First-principles data

bilayer of MoSiGeN4 (N-Ge-N-Mo-N-Si-N from the bottom) on WSi2N4 sliding from AbBcBbA BaAcAaB to AbBcBbA CbBaBbC stacking, stacking notation starts at the bottom, capitals mark anions, common in-plane lattice imposed on the layers by r2SCAN+rVV10 (remark: not checked against measurements) → interlayer binding energy (in AbBcBbA BaAcAaB stacking) 29.64 meV/Å², sliding barrier (out of AbBcBbA BaAcAaB stacking) 40.40 meV per unit cell, sliding barrier per area (out of AbBcBbA BaAcAaB stacking) 5.481 meV/Å², sliding barrier (out of AbBcBbA CbBaBbC stacking) 1.25 meV per unit cell, peak interlayer shear stress (out of AbBcBbA BaAcAaB stacking) 1170 MPa
ML GaSe/ML In2Te3 vdW heterostructure (In2Te3 in the polar α-In2Se3 phase), 2×2 GaSe on the tetrahedral side of a √3×√3 polar layer strained to match, 30° twist, P toward GaSe by optB86b-vdW (remark: not checked against measurements; sensitive to the choice of valence shells) → binding energy per area between adjacent layers 15.03 meV/Å², perpendicular distance between facing atomic planes of neighbouring layers 3.560 Å
parallel bilayer of H-WTe2 on SnS2 sliding from AbC AbA to AbC BcB stacking, stacking notation starts at the bottom, capitals mark anions, common in-plane lattice imposed on the layers by optB86b-vdW (remark: not checked against measurements; rough, as the gap is nearly or fully closed; sensitive to the choice of valence shells) → interlayer binding energy (in AbC BcB stacking) 23.56 meV/Å², sliding barrier (out of AbC BcB stacking) 25.90 meV per unit cell, sliding barrier per area (out of AbC BcB stacking) 2.319 meV/Å², sliding barrier (out of AbC AbA stacking) 15.38 meV per unit cell, peak interlayer shear stress (out of AbC BcB stacking) 525 MPa
ZrSSe on ZrSe2 with the S plane at the interface (S-Zr-Se upward), sliding from AbC AbC to AbC BcA stacking, stacking notation starts at the bottom, capitals mark anions, common in-plane lattice imposed on the layers by r2SCAN+rVV10 (remark: not checked against measurements) → E_bind in the AbC AbC stacking 17.23 meV/Å², sliding barrier relative to AbC AbC stacking 27.93 meV per unit cell, sliding barrier normalized by interface area, out of AbC AbC stacking 2.280 meV/Å², ΔE_slide out of AbC BcA stacking 3.98 meV per unit cell, peak interlayer shear stress (AbC AbC start) 424 MPa
WSe2 multilayer of 5 layers stacked as AbA BcB CbC BcB AbA, sites labeled bottom to top, uppercase for anions and lowercase for cations by optB86b-vdW (remark: not checked against measurements; sensitive to the choice of valence shells) → interlayer binding energy per unit area per interface 25.13 meV/Å²
HfSSe on HfSe2 with the Se plane at the interface (Se-Hf-S upward), sliding from AbC AbC to AbC BcA stacking, stacking notation starts at the bottom, capitals mark anions, common in-plane lattice imposed on the layers by optB86b-vdW (remark: not checked against measurements; sensitive to the choice of valence shells) → E_bind in the AbC AbC stacking 22.69 meV/Å², sliding barrier relative to AbC AbC stacking 33.34 meV per unit cell, sliding barrier normalized by interface area, out of AbC AbC stacking 2.815 meV/Å², ΔE_slide out of AbC BcA stacking 3.34 meV per unit cell, peak interlayer shear stress (AbC AbC start) 524 MPa
bilayer WSSe along the AbA BcB → AbA CaC sliding path (bottom layer Se-W-S, top layer S-W-Se, read upward), biaxial strain of -2%, stacking sequence read from the bottom up, capital letters denote anions by optB86b-vdW (remark: not checked against measurements; sensitive to the choice of valence shells) → binding energy per area between adjacent layers 25.23 meV/Å², interlayer slip barrier 14.78 meV per unit cell, barrier height per unit area along the sliding path 1.701 meV/Å², peak shear stress between the layers 471 MPa
stack of α-In2Se3 (fourfold side down), α-In2Se3 (fourfold side up) and α-In2Se3 (fourfold side down) (bottom to top) in AbBcA CaBbC AbBcA stacking, sites labeled bottom to top, uppercase for anions and lowercase for cations by rev-vdW-DF2 (remark: not checked against measurements; sensitive to the choice of valence shells) → interlayer binding energy per unit area per interface 16.32 meV/Å²
5-layer stack of BN in Ab Ca Ab Bc Cb stacking, sites labeled bottom to top, uppercase for anions and lowercase for cations by optB86b-vdW (remark: not checked against measurements; this method probably binds layers somewhat too strongly) → interlayer binding energy per unit area per interface 25.49 meV/Å²
bilayer of HfSSe (S-Hf-Se from the bottom) on HfSSe (Se-Hf-S from the bottom) sliding from AcB CbA to AcB AcB stacking, sites labeled bottom to top, uppercase for anions and lowercase for cations by optB86b-vdW (remark: not checked against measurements; sensitive to the choice of valence shells) → interlayer binding energy (in AcB AcB stacking) 21.64 meV/Å², sliding barrier (out of AcB AcB stacking) 28.06 meV per unit cell, sliding barrier per area (out of AcB AcB stacking) 2.407 meV/Å², sliding barrier (out of AcB CbA stacking) 3.25 meV per unit cell, peak interlayer shear stress (out of AcB AcB stacking) 449 MPa
3-layer InSe with AbbA CaaC AccA stacking, sites labeled bottom to top, uppercase for anions and lowercase for cations by rev-vdW-DF2 (remark: not checked against measurements; sensitive to the choice of valence shells) → interlayer binding energy per unit area per interface 15.68 meV/Å²
4-layer stack of H-MoTe2 in AbA BcB AbA BaB stacking, sites labeled bottom to top, uppercase for anions and lowercase for cations by rev-vdW-DF2 (remark: not checked against measurements; sensitive to the choice of valence shells) → interlayer binding energy per unit area per interface 23.21 meV/Å²
a parallel bilayer of CaI2 sliding from AbC AbC to AbC BcA stacking, sites lettered from the bottom, anions in capitals by DFT-LDA (remark: not checked against measurements; the LDA lacks long-range dispersion) → E_bind in the AbC AbC stacking 7.13 meV/Å²
bilayer of α-In2Se3-type Ga2S3 (fourfold side up) on α-In2Se3-type Ga2S3 (fourfold side down) sliding from AbBcA BcAaB to AbBcA CaBbC stacking, sites labeled bottom to top, uppercase for anions and lowercase for cations by rev-vdW-DF2 (remark: not checked against measurements; this method probably binds layers somewhat too strongly) → interlayer binding energy (in AbBcA BcAaB stacking) 17.37 meV/Å²
stack of two antiparallel HfS2 monolayers slipping from the AbC AcB to the AbC BaC stacking sequence, biaxial strain of +4%, stacking sequence read from the bottom up, capital letters denote anions by optB86b-vdW (remark: not checked against measurements; this method probably binds layers somewhat too strongly) → binding energy per area between adjacent layers 19.28 meV/Å², interlayer slip barrier 13.05 meV per unit cell, barrier height per unit area along the sliding path 1.067 meV/Å²
vertical stack of monolayer PtS2 (top) and polar monolayer α-In2Se3 (bottom), 2×2 overlayer on a (√3×√3)R30° polar substrate strained to fit, octahedral side up, substrate P↓ (away from PtS2) by rev-vdW-DF2 (remark: not checked against measurements; sensitive to the choice of valence shells) → binding energy per area between adjacent layers 14.57 meV/Å², perpendicular distance between facing atomic planes of neighbouring layers 3.210 Å
ML HfS2/ML Ga2S3 vdW heterostructure (Ga2S3 in the polar α-In2Se3 phase), 1×1/1×1 stacking, polar layer strained to match, polarization pointing toward HfS2 on its tetrahedral side by optB86b-vdW (remark: not checked against measurements; this method probably binds layers somewhat too strongly) → binding energy per area between adjacent layers 20.85 meV/Å²
a bilayer of PtSSe (S-Pt-Se from the bottom) on SnS2 sliding from AbC AbC to AbC BcA stacking, sites lettered from the bottom, anions in capitals, strained to a common lattice by rev-vdW-DF2 (remark: not checked against measurements; sensitive to the choice of valence shells) → E_bind in the AbC AbC stacking 19.99 meV/Å², sliding barrier relative to AbC AbC stacking 30.48 meV per unit cell, sliding barrier normalized by interface area, out of AbC AbC stacking 2.640 meV/Å², ΔE_slide out of AbC BcA stacking 18.28 meV per unit cell, peak interlayer shear stress (AbC AbC start) 626 MPa
In2Te3 bilayer (α-In2Se3 type) with the upper layer fourfold side up on the lower layer fourfold side down, sliding from AbBcA BaCcB to AbBcA CbAaC, sites labeled bottom to top, uppercase for anions and lowercase for cations by optB86b-vdW (remark: not checked against measurements; a layer's own planes slip at some shifts, so it may keep its form only by symmetry; sensitive to the choice of valence shells) → binding energy per area between adjacent layers 21.32 meV/Å²
4-layer GaS with AbbA BccB CbbC AccA stacking, sites labeled bottom to top, uppercase for anions and lowercase for cations by r2SCAN+rVV10 (remark: not checked against measurements) → interlayer binding energy per unit area per interface 15.58 meV/Å², electrostatic potential difference (vacuum above minus vacuum below) 0.0 mV, 2D polarization Pz (+z upward, normal to the layers) 0.000 pC/m
a bilayer of SnSSe (S-Sn-Se from the bottom) on SnS2 sliding from AbC AcB to AbC BaC stacking, sites lettered from the bottom, anions in capitals, strained to a common lattice by DFT-LDA (remark: not checked against measurements; the LDA lacks long-range dispersion) → Eb in AbC BaC stacking 11.51 meV/Å²
bilayer of GaSe-type GaInSe2 (Se-Ga-In-Se from the bottom) on ZrSe2 sliding from AbC AbbA to AbC BccB stacking, stacking notation starts at the bottom, capitals mark anions, common in-plane lattice imposed on the layers by rev-vdW-DF2 (remark: not checked against measurements; sensitive to the choice of valence shells) → interlayer binding energy (in AbC AbbA stacking) 18.19 meV/Å², interlayer sliding barrier for sliding away from AbC AbbA stacking 30.24 meV per unit cell, area-normalised sliding barrier out of AbC AbbA stacking 2.375 meV/Å², sliding barrier per unit cell out of AbC BccB stacking 6.15 meV per unit cell, peak interlayer shear stress (out of AbC AbbA stacking) 456 MPa
bilayer of SnSSe (S-Sn-Se from the bottom) sliding from AbC AcB to AbC BaC stacking, sites labeled bottom to top, uppercase for anions and lowercase for cations by DFT-LDA (remark: not checked against measurements; the LDA lacks long-range dispersion) → Eb in AbC BaC stacking 12.86 meV/Å²
bilayer of GaSe-type GaInSe2 (Se-Ga-In-Se from the bottom) on SnSe2 sliding from AbC AbbA to AbC BccB stacking, stacking notation starts at the bottom, capitals mark anions, common in-plane lattice imposed on the layers by r2SCAN+rVV10 (remark: not checked against measurements) → interlayer binding energy (in AbC AbbA stacking) 15.45 meV/Å², interlayer sliding barrier for sliding away from AbC AbbA stacking 18.48 meV per unit cell, area-normalised sliding barrier out of AbC AbbA stacking 1.444 meV/Å², sliding barrier per unit cell out of AbC BccB stacking 16.15 meV per unit cell
single-layer H-MoTe2 atop a polar single layer of α-In2Se3-structured Ga2S3, 1×1 on 1×1 cells, the polar layer strained to fit, the polar layer's dipole away from H-MoTe2, which lies on its sixfold side by optB86b-vdW (remark: not checked against measurements; sensitive to the choice of valence shells) → binding energy per area between adjacent layers 23.96 meV/Å², perpendicular distance between facing atomic planes of neighbouring layers 3.210 Å
bilayer of WSiGeN4 (N-Ge-N-W-N-Si-N from the bottom) on WSiGeN4 (N-Si-N-W-N-Ge-N from the bottom) sliding from AbBcBbA BaAcAaB to AbBcBbA CbBaBbC stacking, sites labeled bottom to top, uppercase for anions and lowercase for cations by DFT-LDA (remark: not checked against measurements; the LDA lacks long-range dispersion) → interlayer binding energy (in AbBcBbA BaAcAaB stacking) 12.57 meV/Å²
a stack of MoSe2, WSe2 and MoSe2 (bottom to top) in AbA CaC AbA stacking, sites lettered from the bottom, anions in capitals, strained to a common lattice by optB86b-vdW (remark: not checked against measurements; sensitive to the choice of valence shells) → interlayer binding energy per unit area per interface 24.84 meV/Å²
monolayer InSe on a polar monolayer of α-In2Se3, 1×1 on 1×1 cells, the polar layer strained to fit, the polar layer's dipole towards InSe, which lies on its fourfold side by optB86b-vdW (remark: not checked against measurements; sensitive to the choice of valence shells) → binding energy per area between adjacent layers 19.10 meV/Å², perpendicular distance between facing atomic planes of neighbouring layers 2.960 Å
stack of two antiparallel GeI2 monolayers slipping from the AbC AcB to the AbC BaC stacking sequence, sites labeled bottom to top, uppercase for anions and lowercase for cations by optB86b-vdW (remark: not checked against measurements; sensitive to the choice of valence shells) → binding energy per area between adjacent layers 16.46 meV/Å², interlayer slip barrier 17.15 meV per unit cell, barrier height per unit area along the sliding path 1.115 meV/Å², peak shear stress between the layers 235 MPa
HfSSe on ZrS2 with the S plane at the interface (S-Hf-Se upward), sliding from AbC AbC to AbC BcA stacking, stacking notation starts at the bottom, capitals mark anions, common in-plane lattice imposed on the layers by r2SCAN+rVV10 (remark: not checked against measurements) → E_bind in the AbC AbC stacking 16.99 meV/Å², sliding barrier relative to AbC AbC stacking 25.06 meV per unit cell, sliding barrier normalized by interface area, out of AbC AbC stacking 2.135 meV/Å², ΔE_slide out of AbC BcA stacking 4.28 meV per unit cell, peak interlayer shear stress (AbC AbC start) 414 MPa
ML PtSe2/ML Ga2S3 vdW heterostructure (Ga2S3 in the polar α-In2Se3 phase), 1×1 PtSe2 on the octahedral side of a 1×1 polar layer, the latter strained to match with its dipole pointing away from the interface by optB86b-vdW (remark: not checked against measurements; sensitive to the choice of valence shells) → binding energy per area between adjacent layers 22.65 meV/Å², perpendicular distance between facing atomic planes of neighbouring layers 2.800 Å
6-layer stack of WS2 in AbA BcB CaC AbA BcB AbA stacking, sites labeled bottom to top, uppercase for anions and lowercase for cations by DFT-LDA (remark: not checked against measurements; the LDA lacks long-range dispersion) → interlayer binding energy per unit area per interface 12.10 meV/Å²